First-principles data

With HSE06@PBE, we obtain for the (112̄0) surface plane of ordered InP₀.₅As₀.₅ (P3m1, #156) (6.3 Å film) an electron affinity (EA) of 4.0 eV.
Calculations on the (010) surface plane of BaSbCl (Cc, #9) (5.3 Å film) with DFT-PBEsol (remark: doubtful: it includes the strain energy of another functional's geometry) yield a γ_surf of -0.1 J/m².
Calculations on the (010) surface plane of BiSeI (Pnma, #62) (8.5 Å film) with DFT (LDA) (remark: doubtful: it includes the strain energy of another functional's geometry) yield a γ_surf of 0.4 J/m².
Calculations on CsAlMo2O8 (P-3m1) with DFT-PBEsol yield a lattice parameter a of 5.580 Å and a length of lattice vector c of 7.974 Å. Measurements on it find a = 5.551, c = 8.037 Å.
Calculations on MoReS3Te (P3m1) with PBE+D3(BJ) yield a lattice parameter a of 3.172 Å and a length of lattice vector c of 12.68 Å.
Calculations on the (010) surface plane of lautite (CuAsS) (7.5 Å film) with DFT-r2SCAN yield a density of states N(E) averaged over approximately EF ± 0.2 eV of 0.286 states/eV per atom.
With DFT (LDA), we obtain for a neutral Sb-on-In antisite (next to 3 P and 1 Sb) in In2PSb (P3m1) (36-atom cell, from the pure elements) (remark: doubtful: it includes the strain energy of another functional's geometry) an energy of formation of 1.4 eV.
Calculations on Fe₃Co₂Pt (P4/mmm, #123) with DFT-PBE yield a second-order elastic constant C13 of 170.2 GPa, a second-order elastic constant C33 of 258.1 GPa, a second-order elastic constant C44 of 114.3 GPa, a largest local spin magnetic moment μ_spin of 2.863 μ_B, a ν (Hill average) of 0.312 and a polycrystalline longitudinal elastic wave velocity vl of 5.298 km s⁻¹.